| compound | symmetry | system | functional | remark | result |
|---|---|---|---|---|---|
| MgAl₂GeO₆ | R3, rhombohedral | in the MgAl₂SnO₆ lattice | DFT-PBEsol | without LO-TO splitting | highest-frequency Γ mode without LO–TO splitting 652 cm^-1 |
| BaAuO₄ | P1̄, triclinic | - | DFT-PBEsol | doubtful: it relaxed to a cell whose proportions differ from the given one's by over 8% | directionally averaged hole effective mass (harmonic mean) 2.101 m_0; Voigt–Reuss–Hill shear modulus 17.27 GPa; Hill Young's modulus EH 46.53 GPa; ν (Hill average) 0.347; longitudinal sound speed in the polycrystalline material 3.257 km s⁻¹ |